* Hf4ZrCN4 in Cm, neutral N vacancy (site 1 of 4), 30-atom cell, from the pure elements: DFT (PBE) (remark: doubtful: it includes the strain energy of another functional's geometry) formation energy 3.5 eV
* MgZnSiO$_{4}$ in Imma, No. 74, neutral magnesium monovacancy, 28-atom cell, from the pure elements: MACE-MPA-0 (machine-learned potential) formation energy 7.2 eV